Calculated properties

a-InGaZnO (In:Ga:Zn = 5:1:6), In atom (neighbours O at 2.14, 2.15, 2.16, 2.18, 2.20 and 2.33 Å; nearest metal Zn at 3.13 Å; 5.2 Å from the defect) at an O vacancy (charge +1; the missing O was bonded to 2 In and 2 Zn; nearest metals In at 2.0 Å, Zn at 2.0 Å, In at 2.5 Å, Zn at 2.7 Å and Zn at 3.1 Å) by LAK on r²SCAN geometries (remark: not checked against measurements; a learned potential made the glass; it may ionize in a larger cell; the isotropic part lacks core polarization; this form is never the stable one in HSE06) -> a_iso(¹¹⁵In) 249 MHz, ¹¹⁵In A-tensor principal value (smallest by absolute value) 243 MHz, intermediate-magnitude principal value of the ¹¹⁵In hyperfine tensor 243 MHz, A_max(¹¹⁵In) (hyperfine principal value of largest magnitude) 261 MHz
wurtzite-type CoO(0001) surface with a bridging OH coverage of 5.7 nm⁻² (model of the native oxide of Co), reaction [C2H3O2]* + Hf(NMe2)4 → NMe2* + [C2H3O2]Hf(NMe2)3* (Hf(NMe2)4 = tetrakis(dimethylamido)hafnium) at a full inhibitor layer of acetic acid (bound by AcOH + OH* → C2H3O2* + H2O; 5.7 per nm²), less one molecule per cell,, 1.40 nm² supercell, gas pressure 10 Pa by transition-state theory on r²SCAN+rVV10 (remark: not checked against measurements; from a constrained structure, not a true saddle; other bonds change too; the top may be a constrained point on the way into the layer; with estimated vibrations) -> log10(ν / s⁻¹) of the reaction out of the adsorbed state at 250 °C 8.0, base-10 logarithm of the unimolecular rate constant from the adsorbed state in s⁻¹ at 250 °C -10.0